Task: estimate the r²SCAN result for Li2PdH2 (I4/mmm).
Answer: ρph(300 K) along the best-conducting direction (r2SCAN) 7.41 μΩ cm, resistivity anisotropy ρ_max/ρ_min (r2SCAN) 18.27, phonon-limited resistivity at 77 K from the Ziman formula (r2SCAN) 0.79 μΩ cm, r2SCAN relative temperature coefficient of the electron-phonon resistivity, d(ln ρ)/dT, at 300 K 0.56 % per K, Drude scattering time τ at 300 K 42.8 fs and r2SCAN plasma frequency 3.25 eV

Q: What does r²SCAN give for BaPtN (P42/mmc)?
A: The ρph(300 K) along the best-conducting direction (r2SCAN) is 4.22 μΩ cm, the resistivity anisotropy ρ_max/ρ_min (r2SCAN) is 42.45, the phonon-limited resistivity at 77 K from the Ziman formula (r2SCAN) is 0.95 μΩ cm, the r2SCAN relative temperature coefficient of the electron-phonon resistivity, d(ln ρ)/dT, at 300 K is 0.429 % per K, the Drude relaxation time at 300 K (r2SCAN) is 42.4 fs and the r2SCAN plasma frequency is 4.29 eV.

Q: What does r²SCAN give for LiPd (P-6m2)?
A: The ρph(300 K) along the best-conducting direction (r2SCAN) is 2.24 μΩ cm, the resistivity anisotropy ρ_max/ρ_min (r2SCAN) is 4.23, the phonon-limited electrical resistivity at 77 K from the Ziman formula is 0.47 μΩ cm, the r2SCAN relative temperature coefficient of the electron-phonon resistivity, d(ln ρ)/dT, at 300 K is 0.37 % per K, the Drude relaxation time at 300 K (r2SCAN) is 41.5 fs and the r2SCAN plasma frequency is 6.26 eV.

Q: What does r²SCAN give for BaMg2Si2 (I4/mmm)?
A: The ρph(300 K) along the best-conducting direction (r2SCAN) is 59.71 μΩ cm, the resistivity anisotropy ρ_max/ρ_min (r2SCAN) is 1.34, the phonon-limited electrical resistivity at 77 K from the Ziman formula is 8.98 μΩ cm, the r2SCAN relative temperature coefficient of the electron-phonon resistivity, d(ln ρ)/dT, at 300 K is 0.373 % per K, the Drude relaxation time at 300 K (r2SCAN) is 19.6 fs and the r2SCAN plasma frequency is 1.96 eV.

Task: estimate the r²SCAN result for LiMgPdIn (F-43m).
Answer: ρph(300 K) along the best-conducting direction (r2SCAN) 5.59 μΩ cm, resistivity anisotropy ρ_max/ρ_min (r2SCAN) 1, phonon-limited resistivity at 77 K from the Ziman formula (r2SCAN) 0.94 μΩ cm, r2SCAN relative temperature coefficient of the electron-phonon resistivity, d(ln ρ)/dT, at 300 K 0.366 % per K, Drude relaxation time at 300 K (r2SCAN) 15.0 fs and r2SCAN plasma frequency 7.65 eV

Task: estimate the r²SCAN result for SrPdSi (P213).
Answer: ρph(300 K) along the best-conducting direction (r2SCAN) 28.98 μΩ cm, resistivity anisotropy ρ_max/ρ_min (r2SCAN) 1, phonon-limited resistivity at 77 K from the Ziman formula (r2SCAN) 4.45 μΩ cm, r2SCAN relative temperature coefficient of the electron-phonon resistivity, d(ln ρ)/dT, at 300 K 0.37 % per K, Drude scattering time τ at 300 K 25.8 fs and r2SCAN plasma frequency 2.56 eV

Task: estimate the r²SCAN result for Ca2Pt2Hg (Immm).
Answer: ρph(300 K) along the best-conducting direction (r2SCAN) 10.24 μΩ cm

Q: What does r²SCAN give for Ce2RuCN2 (Immm)?
A: The ρph(300 K) along the best-conducting direction (r2SCAN) is 9.53 μΩ cm, the resistivity anisotropy ρ_max/ρ_min (r2SCAN) is 47.04, the phonon-limited resistivity at 77 K from the Ziman formula (r2SCAN) is 3.12 μΩ cm, the relative temperature coefficient of the electron-phonon resistivity, d(ln ρ)/dT, at 300 K is 0.40 % per K, the Drude relaxation time at 300 K (r2SCAN) is 18.2 fs and the r2SCAN plasma frequency is 3.41 eV.

Task: estimate the r²SCAN result for SrNiGe3 (I4mm).
Answer: ρph(300 K) along the best-conducting direction (r2SCAN) 17.77 μΩ cm

Q: What does r²SCAN give for NiAs-type titanium arsenide?
A: The ρph(300 K) along the best-conducting direction (r2SCAN) is 20.61 μΩ cm, the resistivity anisotropy ρ_max/ρ_min (r2SCAN) is 2.32, the phonon-limited resistivity at 77 K from the Ziman formula (r2SCAN) is 4.01 μΩ cm, the r2SCAN relative temperature coefficient of the electron-phonon resistivity, d(ln ρ)/dT, at 300 K is 0.38 % per K, the Drude relaxation time at 300 K (r2SCAN) is 12.2 fs and the r2SCAN plasma frequency is 3.48 eV.

Task: estimate the r²SCAN result for Y2SnTe (P4/mmm).
Answer: ρph(300 K) along the best-conducting direction (r2SCAN) 23.40 μΩ cm, resistivity anisotropy ρ_max/ρ_min (r2SCAN) 1.1, phonon-limited resistivity at 77 K from the Ziman formula (r2SCAN) 4.33 μΩ cm, r2SCAN relative temperature coefficient of the electron-phonon resistivity, d(ln ρ)/dT, at 300 K 0.35 % per K, Drude relaxation time at 300 K (r2SCAN) 27.8 fs and r2SCAN plasma frequency 2.66 eV

Q: What does r²SCAN give for Ti2TaC3 (Immm)?
A: The ρph(300 K) along the best-conducting direction (r2SCAN) is 14.42 μΩ cm, the resistivity anisotropy ρ_max/ρ_min (r2SCAN) is 1.11, the phonon-limited resistivity at 77 K from the Ziman formula (r2SCAN) is 1.08 μΩ cm, the r2SCAN relative temperature coefficient of the electron-phonon resistivity, d(ln ρ)/dT, at 300 K is 0.488 % per K, the Drude scattering time τ at 300 K is 10.2 fs and the r2SCAN plasma frequency is 5.66 eV.

Task: estimate the r²SCAN result for AlB2-type TiB2 (P6/mmm).
Answer: ρph(300 K) along the best-conducting direction (r2SCAN) 6.21 μΩ cm, resistivity anisotropy ρ_max/ρ_min (r2SCAN) 1.28, phonon-limited resistivity at 77 K from the Ziman formula (r2SCAN) 0.18 μΩ cm, r2SCAN relative temperature coefficient of the electron-phonon resistivity, d(ln ρ)/dT, at 300 K 0.55 % per K, Drude relaxation time at 300 K (r2SCAN) 51.6 fs and r2SCAN plasma frequency 3.76 eV

Q: What does r²SCAN give for ZrCuSn (P63mc)?
A: The ρph(300 K) along the best-conducting direction (r2SCAN) is 21.42 μΩ cm, the resistivity anisotropy ρ_max/ρ_min (r2SCAN) is 4.89, the phonon-limited resistivity at 77 K from the Ziman formula (r2SCAN) is 8.05 μΩ cm, the r2SCAN relative temperature coefficient of the electron-phonon resistivity, d(ln ρ)/dT, at 300 K is 0.35 % per K, the Drude relaxation time at 300 K (r2SCAN) is 13.1 fs and the r2SCAN plasma frequency is 2.86 eV.

Q: What does r²SCAN give for shandite Rh3Tl2S2?
A: The ρph(300 K) along the best-conducting direction (r2SCAN) is 75.66 μΩ cm.

Task: estimate the r²SCAN result for ZrNiPt2 (P4/mmm).
Answer: ρph(300 K) along the best-conducting direction (r2SCAN) 12.12 μΩ cm, resistivity anisotropy ρ_max/ρ_min (r2SCAN) 1.11, phonon-limited resistivity at 77 K from the Ziman formula (r2SCAN) 2.16 μΩ cm, r2SCAN relative temperature coefficient of the electron-phonon resistivity, d(ln ρ)/dT, at 300 K 0.358 % per K, Drude relaxation time at 300 K (r2SCAN) 62.7 fs and r2SCAN plasma frequency 2.45 eV

Q: What does r²SCAN give for Ni3InN (Pm-3m)?
A: The ρph(300 K) along the best-conducting direction (r2SCAN) is 25.37 μΩ cm.

Task: estimate the r²SCAN result for ZrSiS (zirconium silicon sulfide) (P4/nmm).
Answer: ρph(300 K) along the best-conducting direction (r2SCAN) 13.76 μΩ cm

Q: What does r²SCAN give for Ta3Sb (Pm-3n)?
A: The ρph(300 K) along the best-conducting direction (r2SCAN) is 63.54 μΩ cm, the resistivity anisotropy ρ_max/ρ_min (r2SCAN) is 1, the phonon-limited resistivity at 77 K from the Ziman formula (r2SCAN) is 10.96 μΩ cm, the r2SCAN relative temperature coefficient of the electron-phonon resistivity, d(ln ρ)/dT, at 300 K is 0.355 % per K, the Drude scattering time τ at 300 K is 11.8 fs and the r2SCAN plasma frequency is 2.55 eV.

Q: What does r²SCAN give for Zr6TcAs2 (P-62m)?
A: The ρph(300 K) along the best-conducting direction (r2SCAN) is 72.28 μΩ cm, the resistivity anisotropy ρ_max/ρ_min (r2SCAN) is 4.51, the phonon-limited resistivity at 77 K from the Ziman formula (r2SCAN) is 27.67 μΩ cm, the r2SCAN relative temperature coefficient of the electron-phonon resistivity, d(ln ρ)/dT, at 300 K is 0.352 % per K, the Drude relaxation time at 300 K (r2SCAN) is 4.5 fs and the r2SCAN plasma frequency is 2.68 eV.

Task: estimate the r²SCAN result for ThZnGe (P63/mmc).
Answer: ρph(300 K) along the best-conducting direction (r2SCAN) 20.76 μΩ cm, resistivity anisotropy ρ_max/ρ_min (r2SCAN) 1.66, phonon-limited resistivity at 77 K from the Ziman formula (r2SCAN) 4.66 μΩ cm, r2SCAN relative temperature coefficient of the electron-phonon resistivity, d(ln ρ)/dT, at 300 K 0.349 % per K, Drude relaxation time at 300 K (r2SCAN) 26.1 fs and r2SCAN plasma frequency 2.80 eV

Task: estimate the r²SCAN result for HfGa2 (Imma).
Answer: ρph(300 K) along the best-conducting direction (r2SCAN) 21.01 μΩ cm, resistivity anisotropy ρ_max/ρ_min (r2SCAN) 1.26, phonon-limited resistivity at 77 K from the Ziman formula (r2SCAN) 3.91 μΩ cm, r2SCAN relative temperature coefficient of the electron-phonon resistivity, d(ln ρ)/dT, at 300 K 0.358 % per K, Drude relaxation time at 300 K (r2SCAN) 22.0 fs and r2SCAN plasma frequency 3.11 eV

Task: estimate the r²SCAN result for PbThTe (I4/mmm).
Answer: ρph(300 K) along the best-conducting direction (r2SCAN) 9.10 μΩ cm, resistivity anisotropy ρ_max/ρ_min (r2SCAN) 19.03, phonon-limited resistivity at 77 K from the Ziman formula (r2SCAN) 2.80 μΩ cm, r2SCAN relative temperature coefficient of the electron-phonon resistivity, d(ln ρ)/dT, at 300 K 0.34 % per K, Drude relaxation time at 300 K (r2SCAN) 20.3 fs and r2SCAN plasma frequency 4.26 eV

Q: What does r²SCAN give for Sc2RhIr (P4/mmm)?
A: The ρph(300 K) along the best-conducting direction (r2SCAN) is 4.39 μΩ cm, the resistivity anisotropy ρ_max/ρ_min (r2SCAN) is 1.33, the phonon-limited resistivity at 77 K from the Ziman formula (r2SCAN) is 0.77 μΩ cm, the r2SCAN relative temperature coefficient of the electron-phonon resistivity, d(ln ρ)/dT, at 300 K is 0.37 % per K, the Drude relaxation time at 300 K (r2SCAN) is 75.8 fs and the r2SCAN plasma frequency is 3.51 eV.